Calculated properties

Within PBEsol+D3, C₂₂H₁₂S₂ [P2₁, No. 4] ([010]–[100] shear strain: +3%) (remark: doubtful: the cells may differ in a second way, such as a distortion that only some of them made, so their differences needn't come from the stated change) is found to have a harmonic average of the effective mass of holes over crystal directions of 1.593 m0.